Calculated properties

* BiPbLiF8 in I-4, no. 82: r2SCAN net magnetization 0.00 μB/atom
* LaBr3(ClO2)2 in P2/m: r2SCAN+rVV10 lowest optical phonon frequency ω_opt(Γ) -55 cm^-1, maximum phonon frequency ω_max at Γ (with NAC) 834 cm^-1